[DFT-PBEsol] theta-aluminum oxide (C2/m), (001)-oriented surface, 21.9 Å film: specific surface energy = 1.7 J/m^2; vs measured: Al2O3 (phase not stated): mean surface energy 0.905 J/m² (polycrystal)